Task: estimate the GGA-PBEsol result for orthorhombic intermetallic Fe9AlGa2 (space group Immm).
Answer: net spin moment 1.46 μB per atom

Task: estimate the HSE06 hybrid DFT result for the (11-20) surface of rhombohedral RuTlF6 (ruthenium thallium fluoride) (space group R-3m) (film 7.7 angstroms in thickness).
Answer: net spin moment 0.38 μB per atom

Q: What does r2SCAN meta-GGA give for tetragonal BaRuO4 (barium ruthenium oxide) (space group I41/a) (remark: not the ground state)?
A: The net spin moment is 0.33 μB per atom.

Q: What does GGA-PBEsol give for a (100)-oriented film of YMnFeGe2 (yttrium manganese iron germanide) (~8 Å thick)?
A: The net spin moment is 0.66 μB per atom.

Task: estimate the SCAN+rVV10 result for the (110) surface of tetragonal intermetallic TiAu3Zn2 (space group P4/mmm) (film 10.8 angstroms in thickness).
Answer: net spin moment 0.19 μB per atom

Task: estimate the HSE06 hybrid DFT result for the (110) surface of TaNbCrFe (space group P4mm) (4.3 Å film).
Answer: net spin moment 0.80 μB per atom

Q: What does PBEsol+SOC give for the (001) surface of tetragonal ScMnGe (scandium manganese germanide) (space group P4/nmm) (film 6.7 angstroms in thickness)?
A: The net spin moment is 0.67 μB per atom.

Q: What does mBEEF give for monoclinic intermetallic MnPtRhPd6 (space group Cm) (remark: not the ground state)?
A: The net spin moment is 0.72 μB per atom.